First-principles data

- Ag-Al compound AgAl4 (space group R-3m), +2% axial strain along [11-20] at fixed cross-section: HSE frequency of the lowest Γ-point optical mode (negative values denote imaginary frequencies) 71.10 1/cm
- W-Mo-Ir-Pt compound W2Mo2Ir3Pt (space group Cmm2): PET-OMat-S (machine-learned potential) E_form -0.3 eV per atom
- wurtzite CdTe (space group P63mc), -0.5% uniaxial deformation along [0001]: sX-LDA frequency of the lowest Γ-point optical mode (negative values denote imaginary frequencies) 28.90 1/cm
- Cr-Nb compound CrNb (space group Pm-3m), fixed TiNb cell: MS2 calculated bandgap energy 0.0 eV
- InAl2P2As (space group Imm2): GGA-PBEsol E_form -0.4 eV per atom
- ordered GaAs0.5Sb0.5 (space group Cm), +1.5% uniaxial deformation along [100]: PET-OMat-S (machine-learned potential) (remark: without LO-TO splitting) highest Γ-point phonon frequency 235 1/cm
- Ba2SH2 (space group I4/mmm): HSE highest Γ-point phonon frequency of the simulation cell 920.9 1/cm
- RbLi2P (space group R-3m): PBEsol+D3(BJ) calculated bandgap energy 0.6 eV
- In2Al3As3Bi2 (space group R3m): r²SCAN frequency of the lowest Γ-point optical mode (negative values denote imaginary frequencies) 19.61 1/cm
- Hf2TaSe4Te2 (space group P3m1), +0.5% uniaxial deformation along [1-100]: r2SCAN+D3(BJ) average lateral strain -0.102 %
- NbPd2 (space group Immm): r²SCAN electrical resistivity at 300 K 12 uOhm cm
- Pb4SnSTe4 (space group R-3m), +1% biaxial strain in the (10-10) plane: r²SCAN strain energy 1.481 meV/atom, direction-averaged in-plane stress σip (positive for tension) 0.725 GPa
- ordered PbCdS1.5Te0.5 (space group Cm): GGA-PBEsol reciprocal of the direction-averaged inverse hole effective mass 0.458 m₀, Voigt–Reuss–Hill shear modulus 18.58 GPa, aggregate Young's modulus Y (VRH) 50.04 GPa, Poisson's ratio (Voigt–Reuss–Hill average) 0.347, longitudinal acoustic velocity (polycrystalline average) 3.304 km/s, shear sound speed (polycrystalline) 1.600 km/s
- BaMg2P2 (space group I4/mmm): r²SCAN a-axis lattice constant 4.232 Å, lattice constant c 13.42 Å, ρ 3.425 g/cm^3, ⟨dNN⟩ 2.768 Å
- Ta2Pd (space group I4/mcm): r2SCAN+rVV10 near-Fermi-level density of states (DOS, window half-width ≈ 0.2 eV) 0.860 states/eV per atom, total-energy difference E − E_P4/nmm 172.7 meV/atom
- Ag-Al compound Ag4Al (space group Immm), at 10 GPa: WC average volume per atom 15 Å³/atom
- Ta-V compound Ta5V (space group Cmmm), (010) in-plane biaxial strain of +2.25%, no out-of-plane cell relaxation: r²SCAN near-Fermi-level density of states (DOS, window half-width ≈ 0.2 eV) 1.431 states/eV per atom, strain energy 22.61 meV/atom, direction-averaged in-plane stress σip (positive for tension) 8.870 GPa
- Pd-Tl compound Pd2Tl3 (space group P-3m1): r²SCAN frequency of the lowest Γ-point optical mode (negative values denote imaginary frequencies) 57.93 1/cm
- ordered GaP0.25As0.5Sb0.25 (space group I-4): GFN1-xTB (tight binding) K0 60 GPa
- Mn5SbAs4 (space group Immm): SCAN near-Fermi-level density of states (DOS, window half-width ≈ 0.2 eV) 0.290 states/eV per atom, degree of spin polarisation around EF 59.95 %, highest spin moment of any atom 4.123 Bohr magnetons
- MgCd2Hg2Te5 (space group R3m): PET-OMat-S+D3(BJ) (machine-learned potential) (remark: without LO-TO splitting) highest Γ-point phonon frequency 261 1/cm
- YCo2Ni2Sn (space group Cmmm): PBEsol+SOC near-Fermi-level density of states (DOS, window half-width ≈ 0.4 eV) 1.334 states/eV per atom, highest spin moment of any atom 1.013 Bohr magnetons, largest absolute orbital contribution to an atom's magnetic moment 0.077 Bohr magnetons
- stannite Cu2HgSnSe4, +1.5% uniaxial deformation along [110]: HSE calculated minimum direct band gap 0.279 eV [expt.: unstrained Cu2HgSnSe4 (tetragonal, I-42m): band gap = 0.17 eV]
- LuMo2Si2 (lutetium molybdenum silicide) (space group I4/mmm): r²SCAN near-Fermi-level density of states (DOS, window half-width ≈ 0.2 eV) 0.776 states/eV per atom
- Y4Ga2N (yttrium gallium nitride) (space group I4/mmm): GGA-PBEsol (remark: without LO-TO splitting) highest Γ-point phonon frequency 473 1/cm
- ordered K0.5Rb0.5IO3 (space group Pm): HSE12s calculated bandgap energy 4.2 eV
- NbAl (space group P63/mmc): GGA-PBEsol K0 148 GPa
- Ni-Au compound NiAu3 (space group P4/mmm): GGA-PBEsol (remark: without LO-TO splitting) highest Γ-point phonon frequency 218 1/cm
- Pd-In compound PdIn (space group R-3m): CHGNet 0.3.0 (machine-learned potential) total-energy difference E − E_P213 24.02 meV/atom
- BaGe2Si2 (space group P-3m1): GGA-PBEsol ρ 4.767 g/cm^3, ⟨dNN⟩ 2.611 Å, a-axis lattice constant 4.398 Å, lattice constant c 7.044 Å, average of the 4 shortest interatomic distances from the Ge site 2.533 Å
- In3GaP3As (space group Pm), -1.5% biaxial strain in the (001) plane: r2SCAN50 calculated minimum direct band gap 3.526 eV
- SrAuP (strontium gold phosphide) (space group P-6m2): optB88-vdW E_form -1.0 eV per atom